{"formula": "Ta4OTe9I4", "sg": "C2/c", "xc": "r2SCAN+rVV10 shifted to the HSE06 gap", "photon energy at which the direct absorption coefficient reaches 10 μm⁻¹ [eV]": 2.10}
{"formula": "C22H26Cl2N6Pd", "sg": "P-1", "xc": "r2SCAN+rVV10 shifted to the HSE06 gap", "photon energy at which the direct absorption coefficient reaches 10 μm⁻¹ [eV]": 4.75}
{"formula": "Re2Lu5O12", "sg": "C2/m", "xc": "r2SCAN shifted to the HSE06 gap", "photon energy at which the direct absorption coefficient reaches 10 μm⁻¹ [eV]": 0.74, "linear absorption coefficient (direct transitions, 589 nm) [per μm]": 5.0}
{"formula": "Cs2WBr6", "sg": "Fm-3m", "xc": "r2SCAN+U+rVV10 shifted to the HSE06 gap", "photon energy at which the direct absorption coefficient reaches 10 μm⁻¹ [eV]": 3.41}